DFT results

At the r2SCAN level, a neutral missing Ta atom in intermetallic TaW<sub>6</sub>Al (P4/mmm) (32-site supercell) shows a density of electronic states g(E) within roughly 0.4 eV on either side of the Fermi level of 0.695 states/eV per atom.